DFT results

| Compound | Method | Remark | Γex per path for adatom exchange with a surface atom at 25 °C [s⁻¹] | Γex per path for adatom exchange with a surface atom at 100 °C [s⁻¹] | Γex per path for adatom exchange with a surface atom at 250 °C [s⁻¹] | Γex per path for adatom exchange with a surface atom at 400 °C [s⁻¹] |
|---|---|---|---|---|---|---|
| single Ru atom adsorbed on the Pt(111) surface at a biaxial tensile strain of 3% | transition-state theory on RPBE with PBEsol's prefactor | not checked against measurements; the prefactor is assumed, and may be tenfold off | 1200 | 98000 | 1.5e+07 | 2.5e+08 |
| a single Al adatom on Cu(110) | transition-state theory on r2SCAN+rVV10 | this method missed its lab check on barriers; the prefactor is assumed, and may be tenfold off | 3.7e+08 | 2.3e+09 | 1.9e+10 | 6.1e+10 |